* monoclinic ordered Sn0.25Si0.75O2 [No. 10], on the lattice of GeSi3O8: PBE calculated band-gap energy 3.70 eV
* trigonal Fe3Co10Ni [No. 156]: r2SCAN electronic density of states near the Fermi level (within about 0.4 eV) 0.810 states/eV per atom, spin polarisation near the Fermi level -68.48 %, highest spin magnetic moment among all atomic sites 2.728 μB